Compound  Symmetry  System  Theory  Remark  Result
the reaction CHC* → CH* + C* on Al/Cu-terminated θ-CuAl2(101)  -  -  harmonic transition-state theory on r2SCAN+rVV10//rev-vdW-DF2  the same calculation in rev-vdW-DF2 missed its lab check on barriers; the saddle has no imaginary mode on a rigid slab; the surface itself rearranges  decadic logarithm of the forward rate coefficient in s⁻¹ at 200 °C -0.2; decadic logarithm of the forward rate coefficient in s⁻¹ at 300 °C 2.1; decadic logarithm of the forward rate coefficient in s⁻¹ at 400 °C 3.7
a-InGaZnO4 (cooling rate 3 K/ps)  -  O atom (bonded to 1 In, 1 Ga and 2 Zn; 2.73 Å from the defect) at an O vacancy (charge +2; the missing O was bonded to 2 In and 1 Ga; nearest metals In at 2.0 Å, Ga at 2.1 Å, Ga at 2.5 Å, In at 2.7 Å and Ga at 3.3 Å)  HSE06 on r2SCAN geometries  such values missed their lab check; a learned potential made the glass  C_Q(¹⁷O) 3.92 MHz
glassy AlN  -  reaction Al-N + CH3OH → Al-OCH3 + H-N of one molecule with one Al-N bond, lowest value found among bonds of this type  PBE0-D3(BJ) on r2SCAN+rVV10 geometries  the same calculation in r2SCAN+rVV10 missed its lab check on reaction energies; a learned potential made the glass; the search is unsure in glasses with a metal  reaction energy relative to the gas-phase molecule and the pristine glass (negative = exothermic) 0.68 eV
gallium nitride  -  Ca(Ga)-Fe(Ga) pair, charge 0, spin 2, about Cs symmetry, nucleus: Ga with 4 N at 1.94 to 1.97 Å, 3.16 Å from the atom with the most spin, mean of 2 alike  HSE  the isotropic part lacks core polarization  isotropic hyperfine parameter a(⁶⁹Ga) 10.1 MHz; ⁶⁹Ga anisotropic hyperfine parameter b (A∥ = a + 2b) 1.19 MHz
(0001) surface of β-Si3N4 terminated by NH2 (6.0 nm⁻²) and NH (6.0 nm⁻²)  -  etch step (*N)2(*NH)Si(OCH3) + HF(g) → (*N)2(*NH)SiF + CH3OH(g) (HF replacing OCH3), 1.50 nm² surface cell  HSE06-D3(BJ)//r2SCAN+rVV10 with a CCSD(T) cluster correction  r2SCAN+rVV10 missed its lab check on barriers  intrinsic activation barrier (referenced to the adsorbed reactants) 2.26 eV
hexagonal niobium nitride  P-6m2, hexagonal  diffusion of interstitial Cr  PBEsol on r2SCAN geometries  not checked against measurements  activation energy for migration in three dimensions 2.92 eV; formation energy of the highest transition state for Cr migration, referenced to bulk Cr 10.50 eV
fluorite calcium fluoride  -  diffusion of interstitial Cr, path: the lowest for long-range travel, charge +1  r²SCAN  depends on the cell's size; the supercell may bias an open shell's anisotropy; not checked against measurements  dE_m/dε for in-plane biaxial strain, (001) plane (ε > 0 in tension, min. over orientations) -115 meV/%; biaxial strain sensitivity of the activation energy for migration, (001) plane, tension positive, signed maximum over orientations -84 meV/%; lower limit over orientations of the slope of hopping barrier versus tensile strain, uniaxial loading along [110] -115 meV/%; largest (most positive) strain coefficient of the migration energy among orientations, under uniaxial tension along [110] 70 meV/%
wurtzite ZnO with In on 8.33% of the cation sites and compensating vacancies on 4.17% of the cation sites  -  stress-free, one quasi-random Zn42In4O48 cell, lowest unconstrained path found for polarization reversal in 48 formula units  r2SCAN+rVV10  not checked against measurements  energy barrier for polarization reversal 46.6 meV per formula unit
orthorhombic rhodium silicide  Pnma, orthorhombic  Br at a vacancy trap on the Si sublattice  r²SCAN  not checked against measurements; the lowest interstitial has a host atom off its site, which may take a high barrier to reach; the small cell strains the interstitial, raising its energy  log10 of the vacancy concentration per host atom required to trap 50% of the Br at 100 °C -70.9; log10 of the vacancy concentration per host atom required to trap 50% of the Br at 400 °C -39.2; log10 of the vacancy concentration per host atom required to trap 50% of the Br at 800 °C -24.5
Ga-Zn-O in the amorphous phase (Ga:Zn at. ratio 5:1)  -  Zn atom (neighbours O at 1.91, 1.93, 2.00 and 2.03 Å; nearest metal Ga at 2.84 Å; 2.54 Å from the defect) at an O vacancy (charge +2; the missing O was bonded to 3 Ga and 1 Zn; nearest metals Ga at 1.9 Å, Ga at 2.3 Å, Zn at 2.5 Å, Ga at 2.8 Å and Ga at 3.0 Å)  HSE06 on r2SCAN geometries  such values missed their lab check; a learned potential made the glass; includes a lasting rearrangement of the glass; the sign means little, as η is near 1  ⁶⁷Zn quadrupolar coupling constant C_Q 18.4 MHz; EFG asymmetry parameter η 0.98
4H-silicon carbide  -  S(C)-Ti(Si) pair, 4H polytype, charge 0, spin 1, on the quasi-cubic site of C and the quasi-cubic site of Si, about C3v symmetry, nucleus: Si with 3 C at 1.84 to 1.86 Å and 1 S at 2.16 Å, 3.73 Å from the atom with the most spin, mean of 3 alike  HSE  the isotropic part lacks core polarization  ²⁹Si principal hyperfine coupling constant (smallest in magnitude) -22.0 MHz; ²⁹Si principal hyperfine coupling constant (intermediate in magnitude) -22.2 MHz; silicon-29 hyperfine interaction along the principal axis of strongest coupling -27.2 MHz
amorphous SiO2 terminated by -OSi(CH₃)₃ at 2.1 nm⁻² and -OH at 2.1 nm⁻²  -  etch step (*O)3Si(OH) + HF(g) + HF(g) → (*O)3SiF + HF(g) + H2O(g) (HF replacing OH, with a second HF as the proton's relay), at the Si atom initially coordinated to four O atoms at 1.60, 1.61, 1.62 and 1.65 Å, breaking the 1.62 Å bond, 1.45 nm² supercell  rev-vdW-DF2//r2SCAN+rVV10  r2SCAN+rVV10 missed its lab check on barriers; one patch of a glass that a learned potential made; one site of one small amorphous model  intrinsic activation barrier (referenced to the adsorbed reactants) 0.96 eV; E_TS (relative to separated reactants) -0.08 eV; E(TS) − E(adsorbed products) 0.91 eV; overall activation barrier including desorption (largest uphill energy difference from any state to a later one) 0.96 eV
wurtzite-type AlN(0001) layer contacted on both sides by grounded CoAl(110) electrodes  -  8 cation planes thick, CsCl-type CoAl strained to fit the film, abrupt single-domain model, polarized from bottom to top, with one N vacancy in the outermost layer at the bottom interface, one per 42 Å², neutral cell  PBEsol on r2SCAN+rVV10 geometries  not checked against measurements  E_f(vacancy) (vs. N2 at 0 K, uncorrected) 2.71 eV
O at an interstitial site near the interface between the WS2 monolayer and its amorphous HfO2 overlayer  -  0.3 Å into the monolayer WS2 from interface 1, bonded to 3 Hf at charge +1, bonded to 3 Hf at charge -2  TASK  one site in one model; a metastable level in HSE06; the glass itself may hold the carrier; its depth differs with its charge; the same calculation in HSE06 missed its lab check  ε(-1/-2) − E_VBM (monolayer WS2) 0.03 eV
homogeneous gas reaction OsO4 + HBr → OsO3(OH)Br (addition route)  -  -  PBE0-D3(BJ)//ωB97X-D3(BJ)  not checked against measurements  ΔH_rxn at 298 K 42.5 kJ/mol
aqueous conversion of [Ni(NH3)(H2O)5]³⁺ (octahedral, doublet) to [Ni(NH3)(H2O)5]³⁺ (octahedral, quartet)  -  -  PBE0-D3(BJ)/SMD//B3LYP-D4 with no outer waters  not checked against measurements  ΔG°(25 °C) 54.6 kJ/mol